DFT results

formula & case & method & remark & energy of the transition state less that on the clean surface, both relative to the gas [eV] \\
\hline
dissociation of adsorbed N$_{2}$ into 2 adsorbed N atoms on Mo(110) at a Si precoverage of 16.9 nm⁻² & supercell area of 1.12 nm² & r2SCAN+rVV10//rev-vdW-DF2 & the same calculation in rev-vdW-DF2 missed its lab check on clean surfaces' barriers; the barrier may be too high, as the path starts above the reactants' lowest state; a lower path, on which other bonds change too, may exist; it binds differently on the clean surface & 2.41 \\
the reaction H2O* → OH* + H* on Ru(0001) precovered with 1.9 (EtCp) per nm² & 1.59 nm² cell & RPBE//rev-vdW-DF2 & the clean surface's cell may differ in width & 0.17 \\
Langmuir–Hinshelwood step RhCl(CO)$_{2}$* + B* → Rh(CO)$_{2}$* + BCl* on the (111) surface of Rh precovered with 23.8 B per nm² & supercell area of 1.01 nm² & optB88-vdW//rev-vdW-DF2 & the same calculation in rev-vdW-DF2 missed its lab check on clean surfaces' barriers; the layer has a lower arrangement that the search missed; the barrier may be too high, as the path starts above the reactants' lowest state; the surface itself rearranges; the layer rearranges into a lower form than its reference & 0.41 \\